PET-OMAD-S (machine-learned potential) predicts that silver indium selenide (AgInSe2) in #166 (uniaxial strain ∥ [1-100]: -1.5%) has an energy relative to the unstrained cell of 0.992 meV/atom and a uniaxial stress, positive in tension of -0.967 GPa.